Calculated properties

PBEsol predicts that a neutral P vacancy (site 1 of 5) in In2GaAl2P5 (Cm) (30-atom cell, from the pure elements) has a defect formation energy of 2.36 eV.